Simulation summary

* cesium rhenium fluoride CsReF$_{6}$ [R-3, #148]: r2SCAN elastic constant C$_{15}$ -0.5 GPa
* intermetallic TiRhIrZn [F-43m, #216]: r2SCAN ε$_{2}$^inter(0.5 eV) 52, ε$_{2}$^inter(0.75 eV) 47, ε$_{2}$^inter(1 eV) 42, ε$_{2}$^inter(1.25 eV) 38, ε$_{2}$^inter(1.5 eV) 36, ε$_{2}$^inter(2 eV) 21
* sodium zirconium titanium fluoride NaZr$_{2}$TiF$_{11}$ [C2/m, #12]: r²SCAN+U shifted to the HSE06 gap long-wavelength limit of the optical refractive index n$_{∞}$ 1.58, optical permittivity ε$_{opt}$ 2.51, index of refraction at 589 nm 1.46, static electronic birefringence 0.139, 589 nm birefringence 1.031, direct absorption onset at α = 1 μm⁻¹ 1.78 eV
* MnFeN2 [I-42d]: r2SCAN ε$_{2}$^inter(3 eV) 13, ε$_{2}$^inter(5 eV) 6.5
* CoNi [C2/m]: r2SCAN DOS(E$_{F}$) 0.84 per eV per atom
* intermetallic Y$_{10}$RuAl$_{3}$ [P6$_{3}$/mmc, #194], Mössbauer hyperfine parameters of 99Ru: r2SCAN isomer shift at Ru nuclei with respect to a metallic Ru absorber 0.34 mm/s, electric quadrupole interaction parameter eQV_zz for ruthenium 0.84 mm/s, V$_{zz}$(Ru) 10.9 ×10²¹ V/m², η$_{Q}$(Ru) 0.00
* ferric selenate [R-3, #148]: HSE06 calculated band gap 3.95 eV
* intermetallic La$_{2}$Cu$_{7}$In$_{3}$ [P2/m, #10]: r2SCAN real dielectric function ε$_{1}$(633 nm) -5.4, imaginary part of the dielectric function at 633 nm 14
* MgTiNiCu [F-43m]: r2SCAN abs. cross section per particle volume (small sphere in water, 400–700 nm) 16 μm²/μm³, abs. cross section per particle volume (small sphere in water, 700–1350 nm) 7.3 μm²/μm³
* Y2Al3Si2 [C2/m]: r2SCAN real dielectric function ε$_{1}$(633 nm) 4.2, imaginary part of the dielectric function at 633 nm 28
* C$_{4}$H$_{5}$N$_{3}$S [P2$_{1}$/c, #14]: r²SCAN+rVV10 convex hull distance ΔE$_{hull}$ 316 meV atom⁻¹, cohesive energy per atom 4.51 eV/atom, volumetric mass density 1.53 g/cm3
* tungsten diarsenide [Cmc2$_{1}$, #36]: r2SCAN ρλ figure of merit along the worst transport axis 99.6 ×10⁻¹⁶ Ω m²